## Sr2TeBrCl [C2/m]
r2SCAN+rVV10 results
nearest neighbours (Sr–Cl): 2.95 Å
nearest neighbours (Sr–Br): 3.00 Å
nearest neighbours (Sr–Te): 3.24 Å

## La3NiPd3 [Imm2]
r²SCAN results
permittivity at 633 nm (ε1): -1.3
permittivity at 633 nm (ε2): 20

## MnRhS4 [P21/c]
r²SCAN results
nearest neighbours (S–S): 2.19 Å
nearest neighbours (Mn–S): 2.22 Å
nearest neighbours (Rh–S): 2.36 Å

## CaNiNpO6 [C2/c]
r2SCAN+U results
mean electron mass: 48.00 electron masses

## MgMoO4·H2O [P-1]
r²SCAN results
elastic constant (C45): 1.7 GPa
elastic constant (C46): -1.5 GPa
elastic constant (C56): 0.1 GPa

## sodium hexafluoroarsenate [Fm-3m]
r²SCAN results
bulk over shear modulus: 2.43
longitudinal sound speed: 3.82 km/s
transverse sound speed: 1.97 km/s
mean sound speed: 2.20 km/s
Debye temperature: 260 K
minimum lattice thermal conductivity: 0.68 W/(m K)

## SrFeF5 [Cm]
r2SCAN+U results
energy above hull: 51 meV/atom
density: 3.81 g/cm³

## Mo3Rh4 [Immm]
r²SCAN results
states at the Fermi level: 0.77 per eV per atom

## Ba2PdCu3 [Fmmm]
r²SCAN results
plasma frequency: 3.66 eV
rms Fermi velocity: 5.68 ×10⁵ m/s
resistivity times mean free path: 22.1 ×10⁻¹⁶ Ω m²
lowest plasma frequency: 2.98 eV
highest plasma frequency: 4.02 eV
resistivity times mean free path along best axis: 18.3 ×10⁻¹⁶ Ω m²

## Ca3AuN [Pm-3m]
r²SCAN results
unscreened plasma energy of free electrons: 3.50 eV
lowest plasmon: 6.78 eV
sunlight absorbed by an opaque piece: 53 %
daylight through a 10 nm film: 77 %
mean interband ε2 from 800 to 2500 nm: 13

## BaY5Bi6 [C2/m]
r2SCAN+rVV10 results
electrons per atom (filled shells, Ba 5p): 6.0
band centre from the Fermi level (filled shells, Ba 5p): -12.98 eV
electrons per atom (filled shells, Y 4d): 1.9
electrons per atom (filled shells, Bi 6s): 1.7
band centre from the Fermi level (filled shells, Bi 6s): -10.11 eV
electrons per atom (filled shells, Bi 6p): 4.0

## FePd2 [I4/mmm]
r²SCAN results
net moment: 1.30 μB per atom

## Sr(IO3)2 [P-1]
r²SCAN results
elastic constant (C11): 64.3 GPa
elastic constant (C12): 22.2 GPa
elastic constant (C13): 23.4 GPa
elastic constant (C22): 68.6 GPa
elastic constant (C23): 18.6 GPa
elastic constant (C33): 79.8 GPa

## Ca2YSbO6 [Pc]
r²SCAN results
volume: 13.0 Å³ per atom

## SrZnCr(PO4)2 [P-1]
r2SCAN+U results
largest spin moment within a sphere: 3.07 μB

## La2MgGa4Al3 [P-4m2]
r²SCAN results
unscreened plasma energy of free electrons: 3.89 eV
least unscreened plasma energy over polarisations: 3.12 eV
lowest plasmon: 13.30 eV
sunlight absorbed by an opaque piece: 38 %
daylight through a 10 nm film: 15 %
width of hyperbolic range: 0.00 eV

## ZrW6Mo5 [Immm]
r²SCAN results
unscreened plasma energy of free electrons: 6.06 eV
least unscreened plasma energy over polarisations: 5.76 eV
lowest plasmon: 15.25 eV
plasmonic quality −ε1/ε2 at 633 nm: 0.05
sunlight absorbed by an opaque piece: 35 %
daylight through a 10 nm film: 17 %

## CoGeIrO6 [P-31c]
r2SCAN+U results
hole mass (in the ab plane): 2.5 m_e
hole mass (along c): 2.5 m_e

## Y-123 (yttrium barium copper oxide)
r²SCAN results
interband ε2 (0.5 eV): 7.1
interband ε2 (0.75 eV): 4.2
interband ε2 (1 eV): 8.8
interband ε2 (1.25 eV): 7.9
interband ε2 (1.5 eV): 5.8
interband ε2 (2 eV): 3.4

## BaAuZn [P-6m2]
r²SCAN results
permittivity at 633 nm (ε1): -5.6
permittivity at 633 nm (ε2): 13

## Hf5TiC6 [C2/m]
r²SCAN results
mean Bader basin volume (Hf): 11.0 Å³
mean Bader basin volume (Ti): 8.4 Å³
mean Bader basin volume (C): 13.7 Å³

## C7H4N2O2 [P212121]
r2SCAN+rVV10 results
electrons per atom (filled shells, C 2p): 2.7
band centre from the valence band top (filled shells, C 2p): -3.80 eV
electrons per atom (filled shells, H 1s): 0.7
band centre from the valence band top (filled shells, H 1s): -5.13 eV
electrons per atom (filled shells, O 2p): 4.4
band centre from the valence band top (filled shells, O 2p): -2.68 eV

## SrY2Ag3 [P4/mmm]
r²SCAN results
interband ε2 (3 eV): 6.9
interband ε2 (5 eV): 5.1

## Y4Rh7Si6 [Im-3m]
r²SCAN results
permittivity at 633 nm (ε1): 7.5
permittivity at 633 nm (ε2): 27

## Cu2Au5Al2 [P1]
r²SCAN results
states at Fermi level with spin-orbit coupling: 0.27 per eV per atom

## SrCuAlGe2 [I-4m2]
r²SCAN results
mean Bader charge (Sr): 1.36 e
mean Bader charge (Cu): -0.17 e
mean Bader charge (Al): 1.66 e
mean Bader charge (Ge): -1.43 e

## Cs2SnAs2S6 [P-3m1]
r2SCAN + SOC results
valence spin splitting: 0.00 meV
valence spin splitting coefficient α: 0.00 eV Å
conduction spin splitting: 0.00 meV
conduction spin splitting coefficient α: 0.00 eV Å

## Tl4Mo5O17 [P-1]
r²SCAN results
nearest neighbours (Mo–O): 1.71 Å
nearest neighbours (Tl–O): 2.64 Å

## antimony selenoiodide [Pnma]
r2SCAN+rVV10 shifted to the HSE06 gap results
refractive index at 589 nm (along a): 3.43
refractive index at 589 nm (along b): 4.39
refractive index at 589 nm (along c): 4.25

## K2NbOF5 [I4]
r²SCAN results
mean Bader basin volume (K): 20.3 Å³
mean Bader basin volume (Nb): 8.8 Å³
mean Bader basin volume (O): 19.2 Å³
mean Bader basin volume (F): 16.9 Å³

## Ta5Mo4Co [P4/mmm]
r²SCAN results
reflectance (450 nm): 51 %
reflectance (550 nm): 53 %
reflectance (633 nm): 55 %
reflectance (650 nm): 56 %

## CaPb2As2 [R-3m]
r2SCAN+rVV10 results
reflectance (450 nm): 49 %
reflectance (550 nm): 45 %
reflectance (633 nm): 42 %
reflectance (650 nm): 42 %